At the LDA level, Mg2ScMoO6 (space group C2/m, #12) (remark: doubtful) shows a magnetic moment of 0.08 Bohr magnetons per atom.

At the WC level, Fe3N8 (space group R-3m, #166) (two-up, one-down spin sequence) shows a magnetic moment of 0.10 Bohr magnetons per atom.

According to PBEsol, PuGa2 (space group P6/mmm, #191) (+1.5% equibiaxial strain in (11-20)) has a magnetic moment of 1.86 Bohr magnetons per atom.

According to PBEsol, Mn4Pd8MgGaBi2 (space group C2/m, #12) has a magnetic moment of 1.08 Bohr magnetons per atom.

According to r²SCAN, CdMnGe (space group P4/nmm) has a magnetic moment of 0.00 Bohr magnetons per atom.

According to PBEsol, Ti2Co2Pd2GaAl (space group P-4m2, #115) (fixed Mn2Co2Pd2GaAl cell) has a magnetic moment of 0.07 Bohr magnetons per atom.

According to HSE06, CoN (space group Fm-3m) has a magnetic moment of 0.01 Bohr magnetons per atom.

According to LDA, Mn4Co5 (space group I4/mmm) has a magnetic moment of 2.18 Bohr magnetons per atom.

According to LDA, FeCo9Pd2 (space group P3m1) has a magnetic moment of 1.44 Bohr magnetons per atom.

At the r²SCAN level, LuMn2Sn2 (space group I4/mmm, #139) (remark: not the ground state) shows a magnetic moment of 0.00 Bohr magnetons per atom.

According to r²SCAN, Ru3RhCo6 (space group P3m1, #156) (uniaxially strained by +1.5% along [1-100]) (remark: doubtful) has a magnetic moment of 1.06 Bohr magnetons per atom.

According to PBEsol+SOC, CmO2 (space group Fm-3m) (-1% biaxial strain in the (111) plane) has a magnetic moment of 1.86 Bohr magnetons per atom.